Calculated properties

## ScCsS$_2$ [No. 166]
DFT (r2SCAN) results
a: 3.884 Å
length of lattice vector c: 23.91 Å
ρ$_{calc}$: 3.859 g/cc
mean NN distance: 2.834 Å